[r2SCAN+D3(BJ)-ATM] tetragonal Ca₂YCu₂ [P4/mbm], neutral missing Y atom (VY), 30-atom cell, chemical potentials of the pure elements: energy of formation = 1.14 eV
[optB88-vdW] trigonal ordered W₀.₇₅Mo₀.₂₅S₀.₇₅Se₁.₂₅ [P3m1], neutral missing S atom (VS) (site 2 of 3), 36-atom cell, chemical potentials of the pure elements (remark: doubtful: it includes the strain energy of another functional's geometry): energy of formation = 3.68 eV
[HSE06] monoclinic BaGaTaO₅ (010) [C2/c], 9.4 Å thick layer: surface energy = 2.13 J m-2
[r2SCAN] cubic CaLaAuZn [F4̄3m]: electronic DOS in a window of about ±0.4 eV centered on the Fermi energy = 0.648 states/eV per atom
[optPBE-vdW] tetragonal ordered SrMg₀.₈Zn₀.₂ [P4/mmm], Hg substituting for Zn (HgZn), 1 in every 4 substituted (remark: doubtful: it includes the strain energy of another functional's geometry): ΔE_sub = -0.60 eV
[PBEsol] trigonal BaV₂F₆ (112̄0) [P3̄1m], 5.5 Å thick layer (remark: not the ground state): magnetic moment = 0.67 μB per atom
[WC] MgTi2Mo [P4/mmm], (110) surface, 6.8 Å film (remark: doubtful: it includes the strain energy of another functional's geometry): surface energy = 2.00 J m-2
[PBEsol] triclinic Cs₃Li₃Fe₃AsS₅ [P1], distant dopant pair (remark: doubtful: the cell isn't fully relaxed): net magnetic moment of the simulation cell (spin only) = 18.68 μB, highest spin moment of any atom = 3.056 μB, defect pairing energy (negative when pairing is favourable) = 0.018 eV
[PET-OMAD-S (machine-learned potential)] hexagonal LaZrNi₄Ga₂ [P6̄m2], Pb substituting for Ga (PbGa), 1 in every 8 substituted: ΔE_sub = 1.09 eV
[HSE06] monoclinic Ca₄Cu₂S₃O₃ [C2]: theoretical E_gap = 0.84 eV
[PBEsol] GdCuS2 [P21/c], (100) surface, 12.5 Å film: conduction band minimum below the vacuum level = 3.70 eV
[r2SCAN] Sr2Ca2Zn3 [R-3m], neutral Zn vacancy (11-fold site), 28-atom cell: electronic DOS in a window of about ±0.4 eV centered on the Fermi energy = 0.797 states/eV per atom
[r2SCAN] trigonal Ga₃AlNP₃ [P3m1], Zn substituting for Ga (ZnGa) (next to 1 N), 1 in every 12 substituted (remark: doubtful: the moment doesn't fit the electron count, so bands are partly filled on this k-mesh): net magnetic moment of the simulation cell (spin only) = 0.557 μB, highest spin moment of any atom = 0.072 μB
[PBEsol] MnFe3PtPd [Pmm2], (110) surface, 8.5 Å film (remark: doubtful): magnetic moment = 1.43 μB per atom
[r2SCAN] BaPd4Ge4 [I4/m]: mean atomic volume = 20.0 Å³/atom
[PET-OMat-S (machine-learned potential)] NiAl [P-3m1], neutral Al-on-Ni antisite (next to 3 Al and 9 Ni), 54-atom cell, Al-rich: energy of formation = -1.04 eV
[r2SCAN] D019 trititanium aluminide, W substituting for Al (WAl), 1 in every 6 substituted: ΔE_sub = 2.11 eV
[r2SCAN+D3(BJ)] triclinic CuAgBrCl₃ [P1] (remark: doubtful: the cells may be in different spin or electronic states, so their differences needn't come from the stated change): energy relative to the composition-weighted average of Ag₂BrCl₃ and Cu₂BrCl₃ in their Pm forms = 26.77 meV/atom
[r2SCAN+SOC] tetragonal ZrRh₂Cu [P4/mmm], neutral missing Rh atom (VRh), calculated in a cell of 32 atoms (remark: doubtful): electronic DOS in a window of about ±0.4 eV centered on the Fermi energy = 0.694 states/eV per atom
[PBEsol] tetragonal ZrCoPt₂ (100) [I4/mmm], 5.8 Å thick layer: magnetic moment = 0.33 μB per atom
[rVV10] LaRuSi2 [P21/m] (remark: doubtful: it includes the strain energy of another functional's geometry): E_f = -0.73 eV/atom
[HSE06] tetragonal TaCoAl₂ (110) [P4/mmm], 10.0 Å thick layer (remark: doubtful): magnetic moment = 0.30 μB per atom
[PBEsol] tetragonal Mo₄Cr₅ (110) [I4/mmm], 12.6 Å thick layer: work function φ = 4.71 eV
[r2SCAN+rVV10] CeCoC2 [Cc], (010) surface, 5.2 Å film (remark: doubtful: it includes the strain energy of another functional's geometry): surface energy = 1.71 J m-2